First-principles data

| Crystal | System | Functional | Remark | Result |
|---|---|---|---|---|
| amorphous mixed oxide of indium, gallium and zinc in the atomic proportions 4:1:1 | O atom (bonded to 1 In, 1 Ga and 2 Zn at 1.88 to 2.39 Å), defect-free, quenched sample 7 | r2SCAN with semicore states | such values missed their lab check; a learned potential made the glass | nuclear quadrupole coupling constant C_Q of ¹⁷O 2.50 MHz |
| the reaction AlH(MeCp)* → AlH* + (MeCp)* on Al-terminated D023-ZrAl3(110) | - | RPBE//rev-vdW-DF2 | this method puts whole depositions too far uphill | Δ_rE for separately adsorbed species 0.16 eV |